Relaxed structures from a DFT study of Ti(CH3) adsorbed on Si/Ti-terminated C54-TiSi2(131) (axes a < b < c)

They can include metastable forms and reference structures, such as a clean host or a free molecule. Learned potentials proposed many of the starting structures, and made any amorphous part.

A slab (CH3Si48Ti25), relaxed in rev-vdW-DF2 with the first 36 atoms held:
77
Lattice="11.2998 0 0 -0.3276 9.7828 0 0 0 22.5" pbc="T T F"
Ti 2.534 0.134 6.02
Si -0.004 1.211 6
Si 8.731 2.317 6.04
Ti 6.192 3.394 6.02
Si 3.653 4.472 6
Si 1.088 5.578 6.04
Ti 9.849 6.655 6.02
Si 7.311 7.733 6
Si 4.746 8.839 6.04
Si 6.667 0.95 6.576
Si 4.103 2.057 6.615
Ti 1.564 3.134 6.596
Si 10.325 4.211 6.576
Si 7.76 5.317 6.615
Ti 5.221 6.395 6.596
Si 2.682 7.472 6.576
Si 0.117 8.578 6.615
Ti 8.879 9.656 6.596
Si 4.083 0.167 8.302
Si 1.518 1.274 8.342
Ti 10.279 2.351 8.322
Si 7.74 3.428 8.302
Si 5.175 4.535 8.342
Ti 2.636 5.612 8.322
Si 0.098 6.689 8.302
Si 8.832 7.796 8.342
Ti 6.294 8.873 8.322
Si 8.189 1.013 8.918
Ti 5.651 2.09 8.898
Si 3.112 3.168 8.878
Si 0.547 4.274 8.918
Ti 9.308 5.351 8.898
Si 6.769 6.428 8.878
Si 4.204 7.535 8.918
Ti 1.666 8.612 8.898
Si 10.427 9.69 8.878
Si 7.787 8.917 10.534
Si 0.499 2.388 10.618
Si 4.178 5.652 10.634
Ti 10.414 7.787 10.561
Si 5.584 0.273 10.699
Ti 3.024 1.333 10.71
Si 9.246 3.536 10.7
Ti 6.702 4.595 10.71
Si 1.635 6.757 10.675
Ti 9.707 1.071 11.213
Si 7.219 2.156 11.198
Ti 2.089 4.281 11.22
Si 10.894 5.387 11.216
Si 3.24 8.664 11.184
Si 0.905 0.003 11.309
Si 4.609 3.257 11.281
Si 8.296 6.511 11.3
Ti 5.749 7.57 11.277
Si 9.308 8.756 12.515
Si 0.706 7.766 12.85
Ti 7.152 0.244 12.877
Ti 10.778 3.527 12.897
Ti 3.144 6.782 12.898
Si 4.658 1.309 12.965
Si 1.922 2.46 13.021
Si 8.353 4.56 12.988
Si 5.66 5.716 13.029
Ti 2.195 9.772 13.44
Ti 6.213 3.26 13.469
Si 3.612 4.285 13.494
Si 1.126 5.326 13.545
Si 4.668 8.698 13.495
Si 11.18 0.986 13.587
Si 8.747 2.039 13.606
Ti 9.875 6.582 13.597
Si 7.23 7.593 13.618
Ti 8.96 9.15 14.762
H 9.871 6.297 15.844
C 9.876 7.413 15.771
H 10.834 7.736 16.212
H 9.058 7.69 16.486

A slab (CH3Si48Ti25, net moment 0.9 μB), relaxed in rev-vdW-DF2 with the first 36 atoms held:
77
Lattice="11.2998 0 0 -0.3276 9.7828 0 0 0 22.5" pbc="T T F"
Ti 2.534 0.134 6.02
Si -0.004 1.211 6
Si 8.731 2.317 6.04
Ti 6.192 3.394 6.02
Si 3.653 4.472 6
Si 1.088 5.578 6.04
Ti 9.849 6.655 6.02
Si 7.311 7.733 6
Si 4.746 8.839 6.04
Si 6.667 0.95 6.576
Si 4.103 2.057 6.615
Ti 1.564 3.134 6.596
Si 10.325 4.211 6.576
Si 7.76 5.317 6.615
Ti 5.221 6.395 6.596
Si 2.682 7.472 6.576
Si 0.117 8.578 6.615
Ti 8.879 9.656 6.596
Si 4.083 0.167 8.302
Si 1.518 1.274 8.342
Ti 10.279 2.351 8.322
Si 7.74 3.428 8.302
Si 5.175 4.535 8.342
Ti 2.636 5.612 8.322
Si 0.098 6.689 8.302
Si 8.832 7.796 8.342
Ti 6.294 8.873 8.322
Si 8.189 1.013 8.918
Ti 5.651 2.09 8.898
Si 3.112 3.168 8.878
Si 0.547 4.274 8.918
Ti 9.308 5.351 8.898
Si 6.769 6.428 8.878
Si 4.204 7.535 8.918
Ti 1.666 8.612 8.898
Si 10.427 9.69 8.878
Si 0.513 2.386 10.623
Si 4.177 5.64 10.615
Si 1.64 6.75 10.631
Si 7.813 8.924 10.613
Si 5.582 0.261 10.687
Ti 3.045 1.323 10.676
Si 9.249 3.525 10.687
Ti 6.704 4.59 10.677
Ti 10.351 7.868 10.696
Ti 9.733 1.048 11.227
Si 7.222 2.145 11.174
Ti 2.087 4.293 11.207
Si 10.887 5.424 11.211
Ti 5.732 7.568 11.214
Si 3.231 8.652 11.179
Si 4.61 3.257 11.276
Si 8.258 6.534 11.292
Si 0.631 9.777 11.277
Si 0.745 7.725 12.832
Ti 7.113 0.281 12.886
Si 4.664 1.279 12.912
Ti 10.787 3.527 12.885
Si 8.336 4.556 12.91
Ti 3.151 6.771 12.888
Si 1.982 2.465 12.981
Si 5.633 5.72 12.964
Si 9.243 9.04 13.046
Ti 6.204 3.261 13.449
Si 8.704 2.122 13.491
Si 3.624 4.287 13.479
Si 7.238 7.59 13.472
Si 4.732 8.634 13.528
Ti 2.185 9.744 13.479
Si 1.136 5.316 13.557
Ti 9.848 6.574 13.562
Si 0.01 1.159 13.719
Ti -0.234 8.673 14.873
H 9.636 5.972 15.833
C 10.097 6.982 15.829
H 11.043 6.849 16.408
H 9.409 7.627 16.416

A slab (CH3Si48Ti25, net moment 1.1 μB), relaxed in rev-vdW-DF2 with the first 36 atoms held:
77
Lattice="11.2998 0 0 -0.3276 9.7828 0 0 0 22.5" pbc="T T F"
Ti 2.534 0.134 6.02
Si -0.004 1.211 6
Si 8.731 2.317 6.04
Ti 6.192 3.394 6.02
Si 3.653 4.472 6
Si 1.088 5.578 6.04
Ti 9.849 6.655 6.02
Si 7.311 7.733 6
Si 4.746 8.839 6.04
Si 6.667 0.95 6.576
Si 4.103 2.057 6.615
Ti 1.564 3.134 6.596
Si 10.325 4.211 6.576
Si 7.76 5.317 6.615
Ti 5.221 6.395 6.596
Si 2.682 7.472 6.576
Si 0.117 8.578 6.615
Ti 8.879 9.656 6.596
Si 4.083 0.167 8.302
Si 1.518 1.274 8.342
Ti 10.279 2.351 8.322
Si 7.74 3.428 8.302
Si 5.175 4.535 8.342
Ti 2.636 5.612 8.322
Si 0.098 6.689 8.302
Si 8.832 7.796 8.342
Ti 6.294 8.873 8.322
Si 8.189 1.013 8.918
Ti 5.651 2.09 8.898
Si 3.112 3.168 8.878
Si 0.547 4.274 8.918
Ti 9.308 5.351 8.898
Si 6.769 6.428 8.878
Si 4.204 7.535 8.918
Ti 1.666 8.612 8.898
Si 10.427 9.69 8.878
Si 0.513 2.388 10.626
Si 4.175 5.635 10.61
Si 1.64 6.749 10.631
Si 7.816 8.917 10.616
Si 5.585 0.255 10.682
Ti 3.048 1.326 10.666
Si 9.25 3.526 10.689
Ti 6.701 4.587 10.678
Ti 10.356 7.862 10.688
Ti 9.728 1.044 11.227
Si 7.224 2.14 11.174
Ti 2.083 4.295 11.231
Si 10.887 5.423 11.198
Ti 5.735 7.56 11.209
Si 3.23 8.658 11.189
Si 4.603 3.256 11.28
Si 8.261 6.526 11.277
Si 0.637 9.777 11.287
Si 0.736 7.744 12.85
Ti 7.115 0.267 12.888
Si 4.664 1.258 12.883
Ti 10.784 3.552 12.893
Si 8.325 4.562 12.941
Ti 3.155 6.763 12.868
Si 1.986 2.448 12.995
Si 5.631 5.721 12.965
Si 9.283 9.019 13.045
Ti 6.191 3.254 13.446
Si 8.676 2.143 13.479
Si 3.628 4.289 13.494
Ti 9.868 6.568 13.475
Si 7.264 7.571 13.484
Si 4.753 8.598 13.51
Si 11.228 1.146 13.6
Si 1.117 5.362 13.59
Ti 2.193 9.732 13.571
Ti -0.105 8.838 14.924
H 3.046 0.24 15.799
C 1.765 9.447 15.828
H 2.01 8.509 16.368
H 1.427 0.291 16.471

A slab (CH3Si48Ti25), relaxed in rev-vdW-DF2 with the first 36 atoms held:
77
Lattice="11.2998 0 0 -0.3276 9.7828 0 0 0 22.5" pbc="T T F"
Ti 2.534 0.134 6.02
Si -0.004 1.211 6
Si 8.731 2.317 6.04
Ti 6.192 3.394 6.02
Si 3.653 4.472 6
Si 1.088 5.578 6.04
Ti 9.849 6.655 6.02
Si 7.311 7.733 6
Si 4.746 8.839 6.04
Si 6.667 0.95 6.576
Si 4.103 2.057 6.615
Ti 1.564 3.134 6.596
Si 10.325 4.211 6.576
Si 7.76 5.317 6.615
Ti 5.221 6.395 6.596
Si 2.682 7.472 6.576
Si 0.117 8.578 6.615
Ti 8.879 9.656 6.596
Si 4.083 0.167 8.302
Si 1.518 1.274 8.342
Ti 10.279 2.351 8.322
Si 7.74 3.428 8.302
Si 5.175 4.535 8.342
Ti 2.636 5.612 8.322
Si 0.098 6.689 8.302
Si 8.832 7.796 8.342
Ti 6.294 8.873 8.322
Si 8.189 1.013 8.918
Ti 5.651 2.09 8.898
Si 3.112 3.168 8.878
Si 0.547 4.274 8.918
Ti 9.308 5.351 8.898
Si 6.769 6.428 8.878
Si 4.204 7.535 8.918
Ti 1.666 8.612 8.898
Si 10.427 9.69 8.878
Si 4.129 5.656 10.534
Si 0.521 2.391 10.634
Ti 6.756 4.526 10.561
Si 7.813 8.91 10.618
Si 5.588 0.275 10.7
Ti 3.045 1.334 10.709
Si 9.277 3.496 10.675
Si 1.599 6.795 10.699
Ti 10.338 7.855 10.71
Ti 9.731 1.02 11.22
Si 7.237 2.127 11.216
Si 10.882 5.403 11.184
Ti 5.722 7.593 11.213
Si 3.234 8.678 11.198
Si 4.638 3.25 11.3
Ti 2.091 4.309 11.277
Si 8.22 6.525 11.309
Si 0.624 9.779 11.281
Si 5.651 5.495 12.516
Si 8.348 4.505 12.849
Ti 7.12 0.267 12.897
Ti 10.786 3.522 12.898
Ti 3.167 6.766 12.877
Si 4.696 1.299 12.987
Si 2.002 2.455 13.029
Si 0.673 7.831 12.965
Si 9.236 8.983 13.021
Ti 9.837 6.512 13.439
Si 11.254 1.024 13.494
Si 8.768 2.065 13.545
Si 1.01 5.438 13.495
Ti 2.229 9.782 13.469
Ti 6.218 3.321 13.596
Si 3.571 4.332 13.618
Si 7.193 7.507 13.588
Si 4.763 8.56 13.607
Ti 5.301 5.888 14.762
H 6.209 3.034 15.84
C 6.219 4.15 15.769
H 7.18 4.469 16.208
H 5.404 4.43 16.487

A slab (CH3Si48Ti25, net moment 0.6 μB), relaxed in rev-vdW-DF2 with the first 36 atoms held:
77
Lattice="11.2998 0 0 -0.3276 9.7828 0 0 0 22.5" pbc="T T F"
Ti 2.534 0.134 6.02
Si -0.004 1.211 6
Si 8.731 2.317 6.04
Ti 6.192 3.394 6.02
Si 3.653 4.472 6
Si 1.088 5.578 6.04
Ti 9.849 6.655 6.02
Si 7.311 7.733 6
Si 4.746 8.839 6.04
Si 6.667 0.95 6.576
Si 4.103 2.057 6.615
Ti 1.564 3.134 6.596
Si 10.325 4.211 6.576
Si 7.76 5.317 6.615
Ti 5.221 6.395 6.596
Si 2.682 7.472 6.576
Si 0.117 8.578 6.615
Ti 8.879 9.656 6.596
Si 4.083 0.167 8.302
Si 1.518 1.274 8.342
Ti 10.279 2.351 8.322
Si 7.74 3.428 8.302
Si 5.175 4.535 8.342
Ti 2.636 5.612 8.322
Si 0.098 6.689 8.302
Si 8.832 7.796 8.342
Ti 6.294 8.873 8.322
Si 8.189 1.013 8.918
Ti 5.651 2.09 8.898
Si 3.112 3.168 8.878
Si 0.547 4.274 8.918
Ti 9.308 5.351 8.898
Si 6.769 6.428 8.878
Si 4.204 7.535 8.918
Ti 1.666 8.612 8.898
Si 10.427 9.69 8.878
Si 0.514 2.405 10.609
Si 4.181 5.641 10.633
Si 1.637 6.741 10.629
Ti 10.351 7.845 10.65
Si 7.83 8.915 10.623
Si 5.596 0.259 10.688
Ti 3.049 1.323 10.68
Si 9.246 3.523 10.69
Ti 6.709 4.591 10.684
Ti 9.73 1.058 11.216
Si 7.226 2.144 11.184
Si 10.867 5.406 11.207
Ti 5.744 7.568 11.219
Si 3.234 8.66 11.167
Si 0.936 0.036 11.257
Si 4.62 3.246 11.272
Ti 2.086 4.297 11.26
Si 8.265 6.524 11.315
Si 0.651 7.837 12.683
Ti 7.124 0.278 12.89
Si 4.669 1.265 12.947
Ti 10.791 3.502 12.877
Ti 3.124 6.779 12.889
Si 9.262 8.989 12.946
Si 1.963 2.418 12.986
Si 8.352 4.56 12.96
Si 5.654 5.734 12.988
Ti 6.219 3.252 13.449
Ti 2.202 9.711 13.443
Si 11.264 1.006 13.547
Si 8.731 2.116 13.521
Si 3.704 4.26 13.451
Si 1.128 5.299 13.545
Ti 9.917 6.567 13.548
Si 7.246 7.597 13.521
Si 4.725 8.633 13.516
Ti 1.043 7.289 14.966
H 9.283 6.889 15.67
C 10.368 7.138 15.774
H 10.371 8.169 16.188
H 10.747 6.434 16.552
